DFT-PBE predicts that a (11-20)-oriented GaAl4As3Sb2 surface [R3m, #160] (film 6.3 angstroms in thickness) has a mean nearest-neighbour distance of 2.515 Å, a height difference between the highest and lowest nuclei in the film of 4.988 Å and a minimum interatomic distance of 2.449 Å.
DFT-PBE predicts that the (100) surface plane of MgSiO3 (magnesium metasilicate) [C2/m, #12] (film 20.7 angstroms in thickness) has a theoretical minimum direct band gap of 3.361 eV. Measurements on bulk MgSiO3 (enstatite, Pbca) find a band gap of 8.8 eV (300 K, normal-incidence specular reflectance).
PET-OMAD-S (machine-learned potential) gives LaAu [Cmcm, #63] (remark: doubtful: it relaxed to a cell whose proportions differ from the given one's by over 8%) an average volume per atom of 27 Å^3/atom.
LAK predicts that HfTiO4 (hafnium titanate) [P-42_1m, #113] has a theoretical widest gap in the density of states around E_F of 2.803 eV and a theoretical gap between the highest occupied and lowest unoccupied levels of 2.803 eV. As measured, HfTiO4 (orthorhombic, Pbcn) has an optical gap of 3.42 eV (film, as deposited, indirect allowed transition, XPS Hf:Ti 0.48:0.52, optical absorption).